Calculated properties

DFT (r2SCAN) run on Ni2Pd (space group Immm) finished: largest local moment = 0.92 Bohr magnetons, magnetization = 0.62 T, absolute DOS spin polarization at E_F = 80 %, energy change from FM to the most stable non-FM ordering = 49 meV per magnetic atom
DFT (r2SCAN) run on CsPrS2 (space group R-3m) finished: E_form = -2.10 eV atom⁻¹
DFT (r2SCAN) run on LiScO2 (space group R-3m) finished: G-modulus = 71 GPa, elastic modulus (E) = 177 GPa
DFT (r2SCAN) run on Cu2SSe2Sn (space group Cc) finished: E_form = -0.36 eV atom⁻¹
DFT (r2SCAN) run on Ga2GeSe (space group I-42d) finished: E_form = -0.35 eV atom⁻¹
r2SCAN+rVV10 run on AlTe (space group P63/mmc) finished: cell volume per atom = 31.3 Å^3/atom
AMSET without the carriers' screening of phonons (r2SCAN's bands fitted to HSE06's, with spin-orbit coupling) run on BaP2 (space group P21/c) finished: n-type carrier mobility at 600 K computed with AMSET = 16 cm2/V·s, (S²σ)_max (n-type, T = 600 K, AMSET) = 4.7 μW/(cm K²), thermoelectric power from AMSET for 10¹⁹ electrons/cm³ at 600 K = -319 μV K⁻¹, peak dimensionless figure of merit for electron carriers at 600 K with an assumed phonon thermal conductivity κ_ph = 0.24, μ_e (AMSET, 600 K, second-best axis) = 15 cm2/V·s, intrinsic electron–polar-phonon scattering rate at 600 K = 192.8 per ps
hybrid DFT (HSE06) run on Cd6O8Pb (space group Fm-3m), temperature: 300 finished: largest principal value of the lattice thermal conductivity tensor at room temperature (HSE06, phonon BTE) = 3.16 W/mK, HSE06-BTE average κ_lat at room temperature with no isotope scattering = 3.18 W/mK, Γ_4ph/Γ_total of heat-carrying modes (300 K, BTE, HSE06) = 10.4 %, phonon mean free path at 50% cumulative lattice thermal conductivity at room temperature (BTE, HSE06) = 32.7 nm, lattice thermal conductivity along the a axis at room temperature from the Boltzmann transport equation with HSE06 = 3.16 W/mK, phononic thermal conductivity κ_ph parallel to the crystallographic b axis at room temperature from the BTE at the HSE06 level = 3.16 W/mK
AMSET without the carriers' screening of phonons (r2SCAN's bands fitted to HSE06's, with spin-orbit coupling) run on MgS2Zn (space group P-4m2) finished: n-type carrier mobility at 900 K computed with AMSET = 32 cm2/V·s, (S²σ)_max (n-type, T = 900 K, AMSET) = 3.9 μW/(cm K²), thermoelectric power from AMSET for 10¹⁹ electrons/cm³ at 900 K = -256 μV K⁻¹, peak dimensionless figure of merit for electron carriers at 900 K with an assumed phonon thermal conductivity κ_ph = 0.27, μ_e (AMSET, 900 K, second-best axis) = 32 cm2/V·s, intrinsic electron–polar-phonon scattering rate at 900 K = 198.8 per ps
r2SCAN+rVV10 run on irarsite (IrAsS) (space group P213) finished: cell volume per atom = 16.2 Å^3/atom
r2SCAN+rVV10 run on (100) Ca2CdSb2 surface (space group Pnma) finished: specific surface energy = 0.57 J m-2
r2SCAN+rVV10 run on Se4SiZn2 (space group I-4), temperature: 300 finished: κ_L along the highest-κ direction at room temperature (r2SCAN, BTE) = 7.95 W/mK, average lattice thermal conductivity κ_L at room temperature without isotope scattering (Boltzmann transport equation, r2SCAN) = 7.68 W/mK, 4-phonon to total scattering rate ratio for heat-carrying modes (phonon BTE, r2SCAN, 300 K) = 6.8 %, cutoff MFP giving half of the total lattice thermal conductivity at room temperature by the BTE with the r2SCAN meta-GGA = 95.9 nm, lattice contribution to the thermal conductivity along a at room temperature (Boltzmann transport, r2SCAN functional) = 7.95 W/mK, lattice thermal conductivity along the b axis at room temperature (BTE, r2SCAN) = 7.95 W/mK
DFT (r2SCAN) run on langasite-type Al3NbO14Si2Sr3 finished: density = 4.05 g/cm^3, signed distance to the hull of all other phases (positive above) = -3 meV per atom, cohesive energy E_c = 6.40 eV atom⁻¹
DFT (r2SCAN) run on Fe5Co6Al (space group I4/mmm), (100) surface finished: specific surface energy = 2.66 J m-2
r2SCAN+D4, for the best-conducting or the mean polarisation run on Y4BiTe3 (space group I4/mmm) (remark: above a zero of ε1 at 1.68 eV that is too damped to count) finished: lowest plasmon excitation energy (polarization-averaged or polarized along the best-conducting direction) = 15.67 eV
r2SCAN+rVV10 run on AgSe5Sn4 (space group I4/m) finished: bulk modulus K = 60 GPa
DFT (r2SCAN) run on Hf2N (space group Pnnm) finished: electrical resistivity of a square nanowire 8 nm wide at room temperature (r2SCAN) = 24.5 μΩ-cm
derived from AMSET without the carriers' screening of phonons (r2SCAN's bands fitted to HSE06's, with spin-orbit coupling), and from the phonons' Boltzmann equation (r2SCAN) run on AuNa2P (space group Cmcm) finished: peak n-type ZT at 600 K with the lattice thermal conductivity scaled from 300 K = 0.74
r2SCAN, without spin-orbit coupling, over all directions run on Ga4GeSb2Se (space group I-42m) finished: CBM effective mass = 0.05 m₀
PBEsol, with independent particles run on Sb2SrZn2 (space group P-3m1), gap: HSE06, wavelength: 365, period: 100, width: 30, height: 150 finished: index of refraction of the film at 365 nm = 2.97, Im(ñ) of the film at 365 nm = 3.26
DFT (r2SCAN) run on BaSrV4N8 (space group P-31m), (0001) surface finished: specific surface energy = 0.95 J m-2
r2SCAN+U run on O10SrTiV3 (space group P-1) (remark: the magnetic order is undecided) finished: largest local moment = 0.65 Bohr magnetons, magnetization = 0.06 T, energy change from FM to the most stable non-FM ordering = 0.0 meV per magnetic atom
Boltzmann equation in PET-MAD, on a structure that the potential relaxed and DFT didn't run on As2GeHNaO8 (space group Pc), temperature: 300 finished: relative weight of the Wigner coherence term in κ_lat at room temperature (BTE with an ML interatomic potential) = 21.00 %, proportion of heat-carrying phonon scattering due to 4-phonon interactions at room temperature (Peierls-Boltzmann equation, machine-learning force field) = 16.0 %, κ-weighted median phonon MFP (MLIP, BTE, 300 K) = 17.7 nm, MLIP lattice thermal conductivity in the a direction at room temperature from the phonon BTE = 3.81 W/mK, lattice thermal conductivity along the b axis at room temperature from the Boltzmann transport equation with a machine-learning potential = 2.06 W/mK, MLIP-based BTE lattice thermal conductivity along c at room temperature = 2.63 W/mK
strained cells' levels (r2SCAN, without spin-orbit coupling) run on CdTe5Zn4 (space group I-4), temperature: 600, bands: hse06, carriers: electrons, doping: 19 finished: deformation potential Ξ of the conduction band = 6.7 eV